DFT results

Within r2SCAN meta-GGA, Sc4GaN2S (space group P-6m2) is found to have a N quadrupolar coupling constant C$_{Q}$ (absolute value) of 0.078 MHz, a highest nuclear quadrupole resonance frequency of nitrogen of 0.058 MHz, a zz component of the S electric-field-gradient tensor in its principal axis system of 3.51 ×10²¹ V/m², a η$_{Q}$(S) of 0.00, a S quadrupolar coupling constant C$_{Q}$ (absolute value) of 5.90 MHz and a highest nuclear quadrupole resonance frequency of sulfur of 2.95 MHz.